Simulation summary

## chalcopyrite CGSe, at 4 GPa
DFT (PBE) results
lowest ω_opt(Γ) (< 0 if imaginary): 56.72 1/cm

## InGaSSe (P-6m2)
PET-OMAD-S+D3(BJ) (machine-learned potential) results
V/N: 23.8 Å^3/atom

## Ga2NP (Cm), +1% uniaxial strain along [001]
DFT (PBEsol) results
energy relative to the unstrained structure: 0.701 meV atom⁻¹
uniaxial stress (tension positive): 1.720 GPa

## rock-salt CsBr (Fm-3m), -1.5% biaxial strain in the (001) plane
r2SCAN meta-GGA results
lowest ω_opt(Γ) (< 0 if imaginary): 70.85 1/cm